SnGe3Se4 in Cm was studied in HSE06 (remark: doubtful: it includes the strain energy of another functional's geometry), where its mixing energy relative to GeSe and SnSe in the I4/m structure equals 5.360 meV per atom.
Within PBEsol, Sb2AlAs3 in P-3m1 is found to have a density of states N(E) averaged over approximately E_F ± 0.2 eV of 0.382 states/eV per atom, a Voigt–Reuss–Hill shear modulus of 33.83 GPa, a Hill-averaged Young's modulus of 88.85 GPa, a c11 of 117.8 GPa, a c12 of 49.35 GPa and a c13 of 69.31 GPa.